According to DFT-PBE, rhombohedral La₂TiInO₆ (R-3) has a total magnetic moment per atom of 0.1 Bohr magnetons per atom. At the PW91 level, rhombohedral Nd₂AlGaO₆ (R-3) (+3% biaxial strain in the (0001) plane) shows a total magnetic moment per atom of 0.6 Bohr magnetons per atom.